Computed values

Q: What does fully quasi-harmonic phonons in HSE06 (with r²SCAN's k-mesh correction) give for ZrW2N4 (space group Cc)?
A: The directionally averaged coefficient of linear thermal expansion at 300 K from HSE06 within the full quasiharmonic approximation is 3.4 ×10⁻⁶ K⁻¹.

Q: What does fully quasi-harmonic phonons in HSE06 (with r²SCAN's k-mesh correction) give for AlGe$_2$P (space group Pmm2, No. 25)?
A: The directionally averaged coefficient of linear thermal expansion at 300 K from HSE06 within the full quasiharmonic approximation is 4.2 ×10⁻⁶ K⁻¹.